Simulation summary

According to transition-state theory on r²SCAN+rVV10 (no better than guessing on published processes), the initial uptake of tricarbonyl(trimethylenemethane)ruthenium after the inhibitor bis(dimethylamino)dimethylsilane (100 Pa; a layer with a one-molecule gap in each cell wherever it stays) on clean ruthenium (0001) versus OH-terminated amorphous HfO2 (6.7 OH/nm²) (P_prec = 10 Pa) (remark: this method missed its lab check on sticking probabilities; first steps on ideal surfaces, not a film's selectivity; one patch of a glass that a learned potential made; this approach missed its lab check on selectivity; uptake on HfO2 is rough; uptake on Ru(0001) may be too high) has a log10 of the uptake selectivity for Ru(0001) over HfO2 (ratio of rates) at 150 °C of 14.3, a log10 of the uptake selectivity for Ru(0001) over HfO2 (ratio of rates) at 250 °C of 12.4 and a log10 of the uptake selectivity for Ru(0001) over HfO2 (ratio of rates) at 350 °C of 11.0.